formula & system & functional & remark & adsorption energy prior to reaction, negative for binding [eV] & ΔE$_{rxn}$ from the separated reactants to the product [eV] \\
\hline
otherwise chlorine-covered silicon (001)-(2×1) surface & reaction SiHCl3(g) → SiHCl2* + Cl* (dissociative adsorption) at the two atoms of one dimer (bare Si and bare Si), A = 2.36 nm² per surface cell & rev-vdW-DF2//r²SCAN+rVV10 & not checked against measurements & -0.60 & -1.97 \\